Simulation summary

## F on O's site in amorphous In-Ga-Zn oxide (In:Ga:Zn = 4:2:3), at an O site originally bonded to Ga at 1.82 Å, Zn at 1.97 Å, Zn at 2.02 Å, In at 2.26 Å
DFT-r2SCAN results
remark: a learned potential made the glass; not checked against measurements; one site in one model; in a larger cell the conduction band may take its electrons
transition level below conduction band (+1/-1): -1.10 eV

## single O₂ molecule in an interstitial position in amorphous 1:1 In-Zn oxide, at a site beside a void where it rests at charge 0 as a triplet O2 molecule, with O bonded to In at 2.39 Å, and O bonded to In at 2.64 Å
DFT-r2SCAN results
remark: a learned potential made the glass; not checked against measurements, and a related check on crystals missed; one site in one model
transition level below conduction band (0/-2): 0.28 eV
transition level below conduction band (0/-1): 0.43 eV
transition level below conduction band (-1/-2): 0.14 eV

## N on O's site in amorphous InGaZnO4 of low density (4.75 g/cm³), at an O site originally bonded to Ga at 1.86 Å, Zn at 1.96 Å, Zn at 2.00 Å, Zn at 2.07 Å
HISS results
remark: a learned potential made the glass; not checked against measurements, and a related check on crystals missed; one site in one model
transition level below conduction band (+1/-1): 1.65 eV
transition level above valence band (+1/-1): 1.39 eV

## nitrogen substituting for oxygen in amorphous indium gallium zinc oxide (In:Ga:Zn = 1:1:4), O site originally coordinated by two Ga at 1.84 and 1.88 Å and two Zn at 2.02 and 2.25 Å
DD-PBE0 results
remark: a learned potential made the glass; not checked against measurements, and a related check on crystals missed; a single hole may be bound too weakly; one site in one model
transition level below conduction band (+1/0): 0.80 eV
transition level above valence band (+1/0): 2.47 eV

## N on O's site in amorphous In-Ga-Zn oxide (In:Ga:Zn = 5:1:6), at an O site originally bonded to Ga at 1.83 Å, Zn at 1.90 Å, In at 2.20 Å
DD-PBE0 results
remark: a learned potential made the glass; not checked against measurements, and a related check on crystals missed; a single hole may be bound too weakly; one site in one model
transition level below conduction band (+1/0): 0.37 eV
transition level below conduction band (0/-1): 0.26 eV
transition level above valence band (+1/0): 2.40 eV
transition level above valence band (0/-1): 2.51 eV

## a-In-Ga-O (In:Ga = 1:2) containing an O_i defect, at a site where it rests at charge 0 as a peroxide ion, with O bonded to Ga at 1.90 Å, Ga at 1.97 Å, and O bonded to In at 2.15 Å, In at 2.26 Å
HISS results
remark: a learned potential made the glass; not checked against measurements, and a related check on crystals missed; one site in one model
transition level below conduction band (0/-2): 1.59 eV
transition level above valence band (0/-2): 2.36 eV

## oxygen interstitial defect in amorphous In-Ga-Zn oxide of metal composition In:Ga:Zn = 1:3:2, site with a peroxide configuration at q = 0, O–Ga = 1.87 Å and O–Zn = 2.05 Å on one O, O–Zn = 2.07 Å and O–In = 2.14 Å on the other
DFT-r2SCAN results
remark: a learned potential made the glass; not checked against measurements, and a related check on crystals missed; the RPA puts such levels lower in energy; one site in one model
transition level below conduction band (0/-2): 1.02 eV

## substitutional N at the O site in amorphous Ga₂O₃, 3-fold O site, pre-defect bonds to Ga of 1.84/1.84/1.91 Å
DFT-r2SCAN results
remark: a learned potential made the glass; not checked against measurements, and a related check on crystals missed; the RPA puts such levels lower in energy; one site in one model; may include the glass's own relaxation
transition level below conduction band (+1/-1): 1.72 eV

## fluorine substituting for oxygen in amorphous indium zinc oxide with In:Zn = 1:5, O site with Zn–O = 1.94 Å and In–O = 2.09, 2.25 Å before defect formation
DD-PBE0 results
remark: a learned potential made the glass; not checked against measurements; one site in one model; may include the glass's own relaxation; includes a lasting rearrangement of the glass
transition level below conduction band (+1/-1): -0.87 eV

## hydrogen interstitial defect in amorphous In-Ga-Zn oxide of metal composition In:Ga:Zn = 2:2:1, mean across samples
DFT-r2SCAN results
remark: a learned potential made the glass; not checked against measurements; the RPA puts such levels lower in energy; some of its traps are shallow in r2SCAN, and may ionise in a larger cell
transition level below conduction band (+1/-1, between each charge's most stable site): -0.70 eV

## interstitial O in amorphous In-Ga-Zn oxide (In:Ga:Zn = 3:2:1), at a site where it rests at charge 0 as a peroxide ion, with O bonded to Ga at 1.86 Å, In at 2.18 Å, and O bonded to Ga at 2.16 Å, In at 2.17 Å
DFT-HSE06 results
remark: a learned potential made the glass; not checked against measurements, and a related check on crystals missed; the RPA puts such levels lower in energy; one site in one model
transition level below conduction band (0/-2): 0.57 eV

## nitrogen substituting for oxygen in amorphous indium gallium oxide with In:Ga = 3:1, 3-fold O site, pre-defect bonds to In of 2.06/2.07/2.10 Å
HISS results
remark: a learned potential made the glass; not checked against measurements, and a related check on crystals missed; one site in one model
transition level below conduction band (+1/-1): 0.41 eV
transition level above valence band (+1/-1): 2.78 eV

## O vacancy in amorphous In–Ga–O with a cation ratio In:Ga of 1:5, S3 (180-atom structural model)
HISS results
remark: a learned potential made the glass; not checked against measurements
transition level below conduction band (+2/0, between each charge's most stable site): 0.18 eV

## chlorine substituting for oxygen in amorphous indium gallium zinc oxide (In:Ga:Zn = 1:4:1), 3-fold O site, pre-defect bonds to Ga of 1.83/1.92/2.15 Å
DFT-HSE06 results
remark: a learned potential made the glass; not checked against measurements; one site in one model; in a larger cell the conduction band may take its electrons; includes a lasting rearrangement of the glass
transition level below conduction band (+1/-1): -0.59 eV

## oxygen vacancy in amorphous indium–gallium–zinc oxide (In:Ga:Zn atomic ratio 5:1:3), avg. over sites
HSE06 (relaxed in HSE06) results
remark: a learned potential made the glass; not checked against measurements; the RPA puts such levels lower in energy; leaves out sites that trap nothing, so probably too deep for the whole film; some of its traps are shallow in r2SCAN, and may ionise in a larger cell
transition level below conduction band (+2/0): -0.34 eV

## nitrogen substituting for oxygen in amorphous gallium zinc oxide with Ga:Zn = 1:1, on a host O site, original nearest neighbours Ga (1.84 Å), Ga (1.86 Å) and Zn (1.94 Å)
DD-PBE0 results
remark: a learned potential made the glass; not checked against measurements, and a related check on crystals missed; a single hole may be bound too weakly; one site in one model
transition level below conduction band (+1/0): 2.04 eV
transition level below conduction band (0/-1): 1.29 eV
transition level above valence band (+1/0): 1.78 eV
transition level above valence band (0/-1): 2.52 eV

## nitrogen substituting for oxygen in amorphous indium gallium zinc oxide (In:Ga:Zn = 1:2:1), avg. over sites
DFT-r2SCAN results
remark: a learned potential made the glass; not checked against measurements, and a related check on crystals missed; the RPA puts such levels lower in energy
transition level below conduction band (+1/-1): 0.77 eV

## fluorine substituting for oxygen in amorphous indium gallium zinc oxide (In:Ga:Zn = 2:3:1), O site originally coordinated by two Ga at 1.94 and 2.06 Å and two In at 2.23 and 2.37 Å
DFT-HSE06 results
remark: a learned potential made the glass; not checked against measurements; one site in one model
transition level below conduction band (+1/-1): -0.81 eV

## nitrogen substituting for oxygen in amorphous indium gallium zinc oxide (In:Ga:Zn = 3:1:1), O position, pre-defect bond distances (Å): 1.86 (Ga), 2.06 (Zn), 2.34 (In), 2.48 (In)
HSE06 (relaxed in HSE06) results
remark: a learned potential made the glass; not checked against measurements, and a related check on crystals missed; one site in one model
transition level below conduction band (+1/0): 0.07 eV
transition level below conduction band (0/-1): 0.59 eV
transition level above valence band (+1/-1): 2.03 eV
transition level above valence band (+1/0): 2.29 eV
transition level above valence band (0/-1): 1.77 eV

## nitrogen substituting for oxygen in amorphous indium zinc oxide with In:Zn = 2:1, O site originally coordinated by two Zn at 2.07 and 2.10 Å and two In at 2.17 and 2.32 Å
DFT-r2SCAN results
remark: a learned potential made the glass; not checked against measurements, and a related check on crystals missed; a single hole may be bound too weakly; one site in one model
transition level below conduction band (+1/0): 0.51 eV
transition level above valence band (+1/0): 0.37 eV

## oxygen vacancy in amorphous indium–gallium–zinc oxide (In:Ga:Zn atomic ratio 3:1:2), mean across samples
HSE06 (relaxed in HSE06) results
remark: a learned potential made the glass; not checked against measurements; the RPA puts such levels lower in energy; some of its traps are shallow in r2SCAN, and may ionise in a larger cell
transition level below conduction band (+2/0, between each charge's most stable site): -0.39 eV

## interstitial O in amorphous In-Ga-Zn oxide (In:Ga:Zn = 1:1:2), at a site where it rests at charge 0 as a peroxide ion, with O bonded to Ga at 1.97 Å, Ga at 2.05 Å, and O bonded to Ga at 1.92 Å, Zn at 1.95 Å
HSE06 (relaxed in HSE06) results
remark: a learned potential made the glass; not checked against measurements, and a related check on crystals missed; one site in one model; includes a lasting rearrangement of the glass
transition level below conduction band (0/-1): 0.36 eV
transition level below conduction band (-1/-2): 1.20 eV
transition level above valence band (0/-2): 1.78 eV
transition level above valence band (0/-1): 2.19 eV
transition level above valence band (-1/-2): 1.36 eV

## a-In-Zn-O (In:Zn = 5:1) containing an O_i defect, at a site where it rests at charge 0 as a peroxide ion, with O bonded to In at 2.31 Å, In at 2.36 Å, In at 2.42 Å, and O bonded to Zn at 2.06 Å, In at 2.20 Å, In at 2.39 Å
DFT-r2SCAN results
remark: a learned potential made the glass; not checked against measurements, and a related check on crystals missed; the RPA puts such levels lower in energy; one site in one model
transition level below conduction band (0/-2): 0.20 eV

## fluorine substituting for oxygen in amorphous indium gallium zinc oxide (In:Ga:Zn = 2:1:2), O position, pre-defect bond distances (Å): 1.88 (Zn), 2.07 (Ga), 2.16 (In), 2.34 (In)
DFT-r2SCAN results
remark: a learned potential made the glass; not checked against measurements; one site in one model; in a larger cell the conduction band may take its electrons
transition level below conduction band (+1/-1): -0.86 eV